First-principles data

aqueous cleavage of the Si-Ge bond of SiH-Ge at a corner of a ten-atom cage cut from silicon and capped with H, as on a (111) face, with Si elsewhere (a cluster model of SiGe) by HF, 3 further explicit waters, etchant at 1 mol/L, associative path by LC-ωPBE-D3(BJ)/SMD//B3LYP-D4 (remark: this method missed its lab check; the change with temperature is unreliable; rough, as its top isn't a saddle; ωB97M-V's barriers for Ge and SiGe are far above those from measured etch rates) → log10 of the Eyring rate per bond in s⁻¹ (80 °C, 1 mol/L of etchant) -9.0
cleavage of Ge–O in Ge(GeH<sub>3</sub>)(OH)<sub>2</sub>–OGeH<sub>3</sub> by H<sub>3</sub>PO<sub>4</sub> (aq.), native Ge oxide cluster model, 3 further explicit waters, etchant at 1 mol/L, associative path by LC-ωPBE-D3(BJ)/SMD//B3LYP-D4 (remark: this method missed its lab check; the change with temperature is unreliable) → log10 of the Eyring rate per bond in s⁻¹ (80 °C, 1 mol/L of etchant) 4.1, log10 of the Eyring rate per bond in s⁻¹ (160 °C, 1 mol/L of etchant) 3.6
the aqueous cleavage of the Si-O bond of Si(OH)2-O in the ring Si(OH)2O(SiH2O)3 (a cluster model of SiO2) by H3PO4 with H3O⁺, 3 further explicit waters, etchant at 1 mol/L, its parts already together, associative path by PBE0-D3(BJ)/SMD//B3LYP-D4 (remark: this method missed its lab check; the change with temperature is unreliable) → log10 of the Eyring rate per bond in s⁻¹ (80 °C, 1 mol/L of preassociated etchant) 0.8, log10 of the Eyring rate per bond in s⁻¹ (160 °C, 1 mol/L of preassociated etchant) 0.8
wet-etch reaction in which aqueous OH⁻ breaks the Ge-Ge bond of germanium modeled as a Ge(GeH<sub>3</sub>)(OH)F-GeH<sub>3</sub> cluster, 3 further explicit waters, etchant at 1 mol/L, associative path by LC-ωPBE-D3(BJ)/SMD//B3LYP-D4 (remark: this method missed its lab check; the change with temperature is unreliable; ωB97M-V's barriers for Ge and SiGe are far above those from measured etch rates) → log10 of the Eyring rate per bond in s⁻¹ (80 °C, 1 mol/L of etchant) -0.2
HF<sub>2</sub>⁻-induced splitting of the Si–N bond of the water-solvated silicon nitride cluster Si(OH)<sub>3</sub>-NH<sub>2</sub>, 1 further explicit water, etchant at 1 mol/L, associative path by ωB97M-V/C-PCM//B3LYP-D4 (remark: this method missed its lab check; the change with temperature is unreliable; with so few waters the barrier may be far off; ωB97M-V's Si-N barriers are far below those from measured etch rates) → log10 of the Eyring rate per bond in s⁻¹ (80 °C, 1 mol/L of etchant) 3.5
oxidation of the Si–H bond in the silicon cluster model Si(SiH<sub>3</sub>)<sub>2</sub>(OH)–H by ClO⁻ in aqueous solution, 3 further explicit waters, etchant at 1 mol/L, multistep oxidation by r2SCAN-D4/SMD//B3LYP-D4 (remark: this method missed its lab check; the change with temperature is unreliable; only the oxidant's O transfer was searched, and its Cl transfer may be much faster) → log10 of the Eyring rate per bond in s⁻¹ (80 °C, 1 mol/L of etchant) 6.5
Ga–As bond cleavage in Ga(OH)<sub>2</sub>(H<sub>2</sub>O)-AsH<sub>2</sub> (a cluster model of GaAs) by OH⁻ in aqueous solution, 2 further explicit waters, etchant at 1 mol/L, hydrolysis by ωB97M-V/C-PCM//B3LYP-D4 (remark: this method missed its lab check; the change with temperature is unreliable; the metal has fewer neighbors than in many solids, so may react far more easily than its film; the metal may hold too few waters; ωB97M-V's barriers on metals are below measured ones) → log10 of the Eyring rate per bond in s⁻¹ (80 °C, 1 mol/L of etchant) -0.1
cleavage of Si(SiH<sub>3</sub>)<sub>2</sub>(OH)-H at the Si-H bond by F⁻ in the presence of NH<sub>4</sub>⁺ in aqueous solution, as a model of silicon, 3 further explicit waters, etchant at 1 mol/L, its parts already together, associative path by DLPNO-CCSD(T)/CBS//B3LYP-D4 plus ωB97M-V/SMD solvation (remark: this method missed its lab check; the change with temperature is unreliable) → log10 of the Eyring rate per bond in s⁻¹ (80 °C, 1 mol/L of preassociated etchant) -0.4
aqueous oxidation of the Si-Si bond of SiH3-SiH3 (a cluster model of silicon) by H2O2 with H3O⁺, 3 further explicit waters, etchant at 1 mol/L, its parts already together, one-step oxidation by DLPNO-CCSD(T)/CBS//B3LYP-D4 plus ωB97M-V/SMD solvation (remark: this method missed its lab check; another saddle is lower in this method) → log10 of the Eyring rate per bond in s⁻¹ (25 °C, 1 mol/L of preassociated etchant) -11.0
reaction in which aqueous F⁻ cleaves the Si-H bond of SiH(OH)<sub>2</sub>-H, 3 further explicit waters, etchant at 1 mol/L, associative path by r2SCAN-D4/SMD//B3LYP-D4 (remark: this method missed its lab check; the change with temperature is unreliable) → log10 of the Eyring rate per bond in s⁻¹ (80 °C, 1 mol/L of etchant) 2.7
aqueous-phase Si–C scission by OH⁻ in the SiF<sub>3</sub>-CH<sub>2</sub>Si(OH)<sub>3</sub> cluster model of SiC or SiCO, 3 further explicit waters, etchant at 1 mol/L, associative path by ωB97M-V/C-PCM//B3LYP-D4 (remark: this method missed its lab check; the change with temperature is unreliable) → log10 of the Eyring rate per bond in s⁻¹ (80 °C, 1 mol/L of etchant) -8.7
Ge–Si bond cleavage in GeH<sub>2</sub>(SiH<sub>3</sub>)-SiH<sub>3</sub> (a cluster model of SiGe) by HF<sub>2</sub>⁻ in aqueous solution, 2 further explicit waters, etchant at 1 mol/L, direct path with no adduct by ωB97M-V/C-PCM//B3LYP-D4 (remark: this method missed its lab check; the change with temperature is unreliable; ωB97M-V's barriers for Ge and SiGe are far above those from measured etch rates) → log10 of the Eyring rate per bond in s⁻¹ (80 °C, 1 mol/L of etchant) -12.2
the aqueous cleavage of the Si-H bond of Si-H at a corner of a ten-atom cage cut from silicon and capped with H, as on a (111) face (a cluster model of silicon) by water (helped by H3PO4), 3 further explicit waters, etchant at 1 mol/L, associative path by ωB97M-V/C-PCM//B3LYP-D4 (remark: this method missed its lab check; the change with temperature is unreliable) → log10 of the Eyring rate per bond in s⁻¹ (80 °C, 1 mol/L of etchant) -14.4, log10 of the Eyring rate per bond in s⁻¹ (160 °C, 1 mol/L of etchant) -11.4
the aqueous oxidation of the Si-Si bond of SiF3-SiH3 (a cluster model of silicon) by H2O2 with HF, 3 further explicit waters, etchant at 1 mol/L, its parts already together, multistep oxidation by r2SCAN-D4/SMD//B3LYP-D4 (remark: this method missed its lab check; the change with temperature is unreliable) → log10 of the Eyring rate per bond in s⁻¹ (80 °C, 1 mol/L of preassociated etchant) 7.4
scission by HF(aq) with HCl(aq) of the Si–N bond in the SiH(OH)<sub>2</sub>-NHSiH<sub>3</sub> cluster model of SiN_x, 3 further explicit waters, etchant at 1 mol/L, its parts already together, associative path by ωB97M-V/C-PCM//B3LYP-D4 (remark: this method missed its lab check; the change with temperature is unreliable; ωB97M-V's Si-N barriers are far below those from measured etch rates) → log10 of the Eyring rate per bond in s⁻¹ (80 °C, 1 mol/L of preassociated etchant) 8.7
OH⁻-induced Si–Si cleavage of Si(SiH<sub>3</sub>)F<sub>2</sub>-SiH<sub>3</sub> in water (cluster model for Si), no further explicit waters, etchant at 1 mol/L, associative path by ωB97M-V/C-PCM//B3LYP-D4 (remark: this method missed its lab check; the change with temperature is unreliable; with so few waters the barrier may be far off) → log10 of the Eyring rate per bond in s⁻¹ (80 °C, 1 mol/L of etchant) 8.3